First-principles data

transition-state theory on r2SCAN+rVV10 run on amorphous SiO2 with 4.1×10¹⁴ OH/cm², RuO4 adsorbed on a full inhibitor layer of 1,2,4-triazole (bound by triazole + OH* → C2H2N3* + H2O; 3.4 per nm²), at a gas pressure of 10 Pa, in a 1.45 nm² simulation cell (remark: not checked against measurements; one patch of a glass that a learned potential made; the slab has a lower form; with estimated vibrations) finished: log10 of the equilibrium fractional coverage by the intact molecule, ignoring reactions (250 °C) = -7.0